DFT results

* supported Al2 cluster on low-cristobalite SiO2(101) covered with OSiMe3 at 2.4 groups/nm² and OH at 2.4 groups/nm², most favorable lying-down configuration: r2SCAN+rVV10 (remark: may include a change of the surface itself; an atom lies within the surface; the flat form isn't level) r_min(Al-Al) within the cluster 2.72 angstrom, shortest distance to a surface H atom 2.67 angstrom, cluster charge by Bader (QTAIM) partitioning 0.17 e, Hirshfeld-partitioned net spin moment on the supported cluster 1.6 μB, cluster–support adhesion energy, E_adh (gas-phase cluster fixed in the adsorbed geometry as reference, positive for binding) 0.46 eV
* a 4-atom Al cluster on bare RuAl(110), lowest heaped or upright form: GGA-PBEsol r_min(Al-Al) within the cluster 2.56 angstrom, shortest distance to a surface Ru atom 2.39 angstrom, cluster charge by Bader (QTAIM) partitioning 2.56 e, Hirshfeld-partitioned net spin moment on the supported cluster 0.0 μB, cluster–support adhesion energy, E_adh (gas-phase cluster fixed in the adsorbed geometry as reference, positive for binding) 10.38 eV